First-principles data

ordered SrLa4Sn0.5Si2.5O13 (P1) by r²SCAN -> shear modulus 47 GPa, modulus of elasticity 126 GPa